Calculated properties

r2SCAN, against HSE06's band edges run on MgP2 (space group Pna21), V on P's site finished: EC − ED = 1.19 eV, energy of the defect's acceptor level (E_VBM = 0) = 0.86 eV, depth of the defect's deepest level from the nearer band edge = 0.86 eV, defect-related photoluminescence (PL) peak energy = 0.73 eV, classical capture barrier = 0.39 eV
r2SCAN, against HSE06's band edges run on GeSiO4 (space group P3_121, no. 152), Si_i center finished: EC − ED = 2.41 eV, depth of the defect's deepest level from the nearer band edge = 2.49 eV
r2SCAN+rVV10, against HSE06's band edges run on BaTeS3 (space group Pnma, no. 62), Al_Te center finished: EC − ED = 1.83 eV, energy of the defect's acceptor level (E_VBM = 0) = 0.85 eV, depth of the defect's deepest level from the nearer band edge = 0.85 eV
r2SCAN+rVV10, against HSE06's band edges run on MgIn2SnAs4 (space group I-42m), V on In's site finished: EC − ED = 0.90 eV, depth of the defect's deepest level from the nearer band edge = 0.01 eV
a hydrogen-like model (on r2SCAN's band mass) run on rocksalt ZnO, Al_i center (remark: a hydrogen-like estimate) finished: EC − ED = 0.01 eV, depth of the defect's deepest level from the nearer band edge = 0.04 eV
r2SCAN+rVV10, against HSE06's band edges run on Cu2CdSnTe4 (space group I-42m), interstitial Ni finished: EC − ED = 0.22 eV, depth of the defect's deepest level from the nearer band edge = 0.22 eV
r2SCAN+rVV10, against HSE06's band edges run on V2O5 (space group Pnma, no. 62), Ti_V center finished: EC − ED = 1.64 eV, energy of the defect's acceptor level (E_VBM = 0) = 1.92 eV, depth of the defect's deepest level from the nearer band edge = 1.64 eV
r2SCAN, against HSE06's band edges run on Ca2Bi2O5 (space group P-1, no. 2), Be_i center finished: EC − ED = 1.00 eV, depth of the defect's deepest level from the nearer band edge = 1.09 eV